Simulation summary

## reaction Ni(EtCp)2(g) + SiH3Cl(g) → NiSi(s) + 2 cyclo[C(CHCH3)CHCHCHCH](g) + 2 H2(g) + HCl(g)
ωB97M-V with measured sublimation enthalpies and rev-vdW-DF2's formation energy of the solid results
remark: this method missed its lab check
enthalpy of reaction at 298 K: 1.15 eV

## reaction Ir(acac)3(g) + 5/4 CH3OH(g) → Ir(s) + 4 CH3CHO(g) + 5/2 C2H4(g) + 13/4 CO(g), acac: acetylacetonate
ωB97M(2) with measured sublimation enthalpies results
remark: the same calculation in ωB97M-V missed its lab check
enthalpy of reaction at 298 K: 5.04 eV

## reaction Cu(P(CH3)3)(acac)(g) + [AlI3]2(g) + 2 H2(g) → CuAl(s) + Al(acac)I2(g) + P(CH3)3(g) + 4 HI(g), acac: acetylacetonate
ωB97M-V with measured sublimation enthalpies and rev-vdW-DF2's formation energy of the solid results
remark: this method missed its lab check
enthalpy of reaction at 298 K: 1.79 eV

## reaction NbCp(CO)4(g) + 10/3 SiH2I2(g) → NbSi2(s) + 5/3 CH3CCH(g) + 4/3 SiI2(g) + 4 CO(g) + 1/2 H2(g) + 4 HI(g)
CCSD(T) with measured sublimation enthalpies and rev-vdW-DF2's formation energy of the solid results
enthalpy of reaction at 298 K: 6.50 eV

## reaction 9 Cu(acac)2(g) + 18 [Al(CH3)2Cl]2(g) → Cu9Al4(s) + 18 Al(acac)Cl2(g) + 14 Al(CH3)3(g) + 30 CH3(g), acac: acetylacetonate
ωB97M(2) with measured sublimation enthalpies and rev-vdW-DF2's formation energy of the solid results
remark: the same calculation in ωB97M-V missed its lab check
enthalpy of reaction at 298 K: 28.74 eV

## the reaction Ni(acac)2(g) + 5 AlH(CH3)2(g) → NiAl3(s) + 2 Al(acac)(CH3)2(g) + 5/2 H2(g) + 6 CH3(g), acac: acetylacetonate
CCSD(T) with measured sublimation enthalpies and rev-vdW-DF2's formation energy of the solid results
enthalpy of reaction at 298 K: 1.83 eV

## reaction Ni(dmap)2(g) + 2 Al(C2H5)3(g) → Ni(s) + 2 Al(C2H5)2(dmap)(g) + 2 C2H4(g) + H2(g), dmap: 1-dimethylamino-2-propoxide
ωB97M-V with measured sublimation enthalpies results
remark: this method missed its lab check
enthalpy of reaction at 298 K: -2.88 eV

## the reaction Co(acac)2(g) + 2 SiH4(g) → CoSi2(s) + 6/5 CH2CCCCH2(g) + 4 CO(g) + 43/5 H2(g), acac: acetylacetonate
ωB97M-V with measured sublimation enthalpies and rev-vdW-DF2's formation energy of the solid results
remark: this method missed its lab check
enthalpy of reaction at 298 K: 7.46 eV

## reaction 2 WOF4(g) + 3/2 SiH4(g) → W(s) + WO2F2(g) + 3/2 SiF4(g) + 3 H2(g)
ωB97M(2) with measured sublimation enthalpies results
remark: the same calculation in ωB97M-V missed its lab check
enthalpy of reaction at 298 K: -5.00 eV

## balanced reaction Pt(CH2CHCH2)2(g) + 6 (CH3)2NNH2(g) ⟶ Pt(s) + 11 H2(g) + 6 HCN(g) + 6 CH3NCH2(g)
ωB97M-V with measured sublimation enthalpies results
remark: this method missed its lab check
enthalpy of reaction at 298 K: 6.65 eV

## reaction MoO2(acac)2(g) + 1/2 CH3OH(g) → Mo(s) + 13/2 CO(g) + 4 CH4(g), acac: acetylacetonate
ωB97M(2) with measured sublimation enthalpies results
remark: the same calculation in ωB97M-V missed its lab check
enthalpy of reaction at 298 K: 3.48 eV

## reaction MoCl4(g) + 6 Si2Cl6(g) → MoSi2(s) + 10 SiCl4(g)
ωB97M(2) with measured sublimation enthalpies and rev-vdW-DF2's formation energy of the solid results
remark: the same calculation in ωB97M-V missed its lab check
enthalpy of reaction at 298 K: -6.09 eV

## overall reaction 5 Mo(CO)6(g) + 3 SiH3N(CH3)2(g) → Mo5Si3(s) + 3 CH3NCH2(g) + 30 CO(g) + 6 H2(g)
CCSD(T) with measured sublimation enthalpies and rev-vdW-DF2's formation energy of the solid results
enthalpy of reaction at 298 K: 13.05 eV

## the reaction Cu(P(CH3)3)Cp(g) + 1/2 O2(g) + NH3(g) → Cu(s) + CpH(g) + P(CH3)3(g) + 1/2 N2(g) + H2O(g)
CCSD(T) with measured sublimation enthalpies results
enthalpy of reaction at 298 K: -1.77 eV

## reaction TiCpCl3(g) + 4 SiH2Cl2(g) → TiSi2(s) + CpH(g) + 2 SiCl2(g) + 7 HCl(g)
CCSD(T) with measured sublimation enthalpies and rev-vdW-DF2's formation energy of the solid results
enthalpy of reaction at 298 K: 8.57 eV

## reaction WO2Cl2(g) + 5 SiH3CH3(g) → WSi2(s) + SiCl2(g) + 2 SiO(g) + 15/2 H2(g) + 5 CH3(g)
CCSD(T) with measured sublimation enthalpies and rev-vdW-DF2's formation energy of the solid results
enthalpy of reaction at 298 K: 11.81 eV

## reaction Ru(CH2CHCHCH2)(PhEt)(g) + 4 CH3OH(g) → Ru(s) + 6 C2H4(g) + 4 HCHO(g), PhEt: ethylbenzene
CCSD(T) with measured sublimation enthalpies results
enthalpy of reaction at 298 K: 4.99 eV

## reaction Ni(dmap)2(g) + Al(CH3CH(CH2)CH3)3(g) → NiAl(s) + 2 CH3N(CH3)CH2C(CH3)O(g) + 3 CH3C(CH2)CH3(g) + 5/2 H2(g), dmap: 1-dimethylamino-2-propoxide
ωB97M-V with measured sublimation enthalpies and rev-vdW-DF2's formation energy of the solid results
remark: this method missed its lab check
enthalpy of reaction at 298 K: 1.44 eV

## reaction ScCp2Cl(g) + 5 Al(CH3)3(g) + 1/2 H2(g) → Al3Sc(s) + AlCp(g) + AlCl(g) + CpH(g) + 15 CH3(g)
ωB97M-V with measured sublimation enthalpies and rev-vdW-DF2's formation energy of the solid results
remark: this method missed its lab check
enthalpy of reaction at 298 K: 29.88 eV

## reaction Co(EtCp)2(g) + 5 HCHO(g) → Co(s) + 2 cyclo[C(CHCH3)CHCHCHCH](g) + 5 CO(g) + 6 H2(g)
ωB97M-V with measured sublimation enthalpies results
remark: this method missed its lab check
enthalpy of reaction at 298 K: 1.73 eV

## reaction Sc(Me-amd)3(g) + SiH4(g) → ScSi(s) + 3 C2H4(g) + 6 HCN(g) + 13/2 H2(g), Me-amd: N,N'-dimethylacetamidinate
ωB97M-V with measured sublimation enthalpies and rev-vdW-DF2's formation energy of the solid results
remark: this method missed its lab check
enthalpy of reaction at 298 K: 12.25 eV

## the reaction 2 Ni(acac)2(g) + 7 Al(C2H5)3(g) → Ni2Al3(s) + 4 Al(C2H5)2(acac)(g) + 13 C2H4(g) + 13/2 H2(g), acac: acetylacetonate
CCSD(T) with measured sublimation enthalpies and rev-vdW-DF2's formation energy of the solid results
enthalpy of reaction at 298 K: -2.32 eV

## reaction Ti(CH3)2Cp2(g) + 17 AlH(CH3)2(g) → Al3Ti(s) + 2 AlCp(g) + 12 Al(CH3)3(g) + 17/2 H2(g)
ωB97M-V with measured sublimation enthalpies and rev-vdW-DF2's formation energy of the solid results
remark: this method missed its lab check
enthalpy of reaction at 298 K: -6.17 eV

## reaction Rh(MeCp)(chd)(g) + 3/2 O3(g) → Rh(s) + cyclo[C(CH2)CHCHCHCH](g) + C6H6(g) + 3/2 O2(g) + 3/2 H2O(g), chd: 1,3-cyclohexadiene
ωB97M-V with measured sublimation enthalpies results
remark: this method missed its lab check
enthalpy of reaction at 298 K: -5.94 eV